Simulation summary

formula & symmetry & system & method & remark & result \\
\hline
BaZnOS & P3m1, no. 156 & (11-20)-oriented surface, 8.0 Å thick & PBEsol & - & surface energy 0.5 J/m² \\
Sc4BiSe3 & Pmmm, no. 47 & point defect V_Se^0 (site 1 of 2), 32-atom supercell, referenced to the pure elements & PBEsol & - & defect formation energy 4.0 eV \\
Cu2Ru3O8 & C2/m, no. 12 & - & PBEsol & doubtful; without LO-TO splitting & top optical phonon 712 cm⁻¹ \\
KCN6O2 & P-1, no. 2 & - & HISS & - & mean electron mass 2.65 electron masses \\
HfZrN2 & P-6m2, no. 187 & - & PET-MAD-S 1.6 (machine-learned potential) & - & elastic constant C44 148.8 GPa; Poisson's ratio (Hill average) 0.193 \\
CoCu & Pmma & - & PBEsol & - & volume 11 Å³ per atom \\
Ta3Mo & Fm-3m, no. 225 & - & HSE06 & - & density of states within about 0.2 eV of the Fermi level 0.885 states/eV per atom; mean Fermi velocity 7.106 10⁵ m/s \\
NaAgGa2S4 & I-4, no. 82 & - & r2SCAN & - & lattice constant a 5.983 Å; lattice constant c 9.913 Å \\
WAl5 & P6322, no. 182 & point defect Hf_W, sublattice concentration 1/6 & r2SCAN & - & lattice constant a 4.894 Å; lattice constant c 8.901 Å; mean distance from the doped site to its 12 nearest neighbours 2.831 Å; change in volume per atom 1.840 % \\
YNiCu & Pmma, no. 51 & point defect V_Ni^0, supercell size: 24 atoms & HSE06 & - & density of states within about 0.4 eV of the Fermi level 0.457 states/eV per atom \\
Sr3LaFe4O12 & Im-3m, no. 229 & point defect V_Sr^0, supercell size: 40 atoms & PBEsol+DMFT & - & largest lasting moment of a d shell in the paramagnet 3.720 μB; largest instantaneous moment of a d shell 3.886 μB \\
CaScCuSe3 & P21/m, no. 11 & point defect Li_i^0, 24-atom supercell, referenced to the pure elements & r2SCAN & - & defect formation energy -0.5 eV \\